1. F-substituted rutile GeO$_{2}$(110) (initially bare, 1.9 O/nm² replaced, 2 F per O), reaction O(surface) + 2 HF(g) → 2 F(surface) + H2O(g), lateral cell area of 1.07 nm²: r2SCAN+rVV10 (remark: not checked against measurements; sensitive to the slab's thickness) integral reaction energy at this coverage, averaged from zero coverage -1.69 eV, incremental reaction energy, averaged from 0.9 per nm² up to this coverage -1.70 eV
2. hydroxyl-covered (0001) face of alpha-Al$_{2}$O$_{3}$ with 15.3 bridged OH groups/nm², band of the bend of OH bonded to two Al (mixed with the antisymmetric Mo-F stretch of F bonded to Mo; the 7th highest in wavenumber of 7 such; one mode per cell) at the reacting site before the step O-H* + (O)2MoF4* → (O)3MoF3* + HF (earlier: MoF6 binds at O-H and loses F as HF, then the grafted group loses F as HF to another O-H), lateral cell size 1.4 nm²: rev-vdW-DF2 (remark: such values missed their lab check in r2SCAN+rVV10; less sure, as it couples to atoms that were held) vibrational frequency in the harmonic approximation 599 cm-1
3. bare TiN(100), ordered monolayer of the carboxylic acid C12H24O3 (R-COOH → RCOO* + ½ H2, R = 11-hydroxyundecyl), 3.74 molecules per nm², 1 per cell: optB88-vdW on rev-vdW-DF2 geometries (remark: not checked against measurements; noisy by about 0.05 eV) work function of the unfunctionalized surface 3.20 eV
4. HCHO(ads) → CH$_{2}$(ads) + O(ads) on Mo(110) at a CH$_{2}$CHCHCH$_{2}$ precoverage of 1.8 nm⁻², simulation cell of 1.12 nm² in the surface plane: optB88-vdW//rev-vdW-DF2 (remark: the same calculation in rev-vdW-DF2 missed its lab check on clean surfaces' barriers; the layer has a lower arrangement that the search missed) forward barrier E$_{a}$,fwd, referenced to the adsorbed reactant 0.48 eV, reverse barrier referenced to the products adsorbed separately 2.02 eV, change in apparent activation energy relative to the clean surface, both measured from the gas phase 0.00 eV